At the r2SCAN with HSE06 band edges level, the amorphous ZrO₂–crystalline HfNbN₂ interface, with 2 O/nm² at the interface (remark: a learned potential made the glass; doubtful) shows a hole barrier of 3.917 eV.
According to r2SCAN with HSE06 band edges, the amorphous Al₂O₃–crystalline NbZrN₂ interface, with 4.5 O/nm² at the interface (remark: a learned potential made the glass; doubtful) has a hole barrier of 3.326 eV.
At the r2SCAN with HSE06 band edges level, the amorphous HfO₂–HfRu interface (remark: a learned potential made the glass; doubtful) shows a hole barrier of 4.138 eV.
According to r2SCAN with HSE06 band edges, the amorphous ZrO₂–crystalline Nb₃W interface, with 7 O/nm² at the interface (remark: a learned potential made the glass; doubtful) has a hole barrier of 3.773 eV.
According to r2SCAN with HSE06 band edges, the amorphous Al₂O₃–crystalline Zr₃VN₄ interface (remark: a learned potential made the glass; doubtful) has a hole barrier of 5.002 eV.
According to r2SCAN with HSE06 band edges, largely disordered AlHf on amorphous Al2O3 with 2 O/nm² between them (remark: a learned potential made the glass; doubtful) has a hole barrier of 4.935 eV.
At the r2SCAN with HSE06 band edges level, the amorphous HfO₂–crystalline WZrN₂ interface, with 7 O/nm² at the interface (remark: a learned potential made the glass; doubtful) shows a hole barrier of 3.523 eV.
At the r2SCAN with HSE06 band edges level, the amorphous Al₂O₃–crystalline AgHf interface (remark: a learned potential made the glass; doubtful) shows a hole barrier of 4.775 eV.
According to r2SCAN with HSE06 band edges, the amorphous ZrO₂–largely disordered LaZr interface (remark: a learned potential made the glass; doubtful) has a hole barrier of 4.409 eV.
At the r2SCAN with hybrid band edges level, amorphous Ta0.8Hf0.2O2.4 on GaN (remark: a learned potential made the glass) shows a hole barrier of 1.297 eV.
According to r2SCAN with HSE06 band edges, the amorphous HfO₂–largely disordered Lu₃Cu interface, with 4.5 O/nm² at the interface (remark: a learned potential made the glass; doubtful) has a hole barrier of 4.603 eV.
According to r2SCAN with HSE06 band edges, the amorphous Al₂O₃–crystalline MoTa interface, with 4.5 O/nm² at the interface (remark: a learned potential made the glass; doubtful) has a hole barrier of 3.954 eV.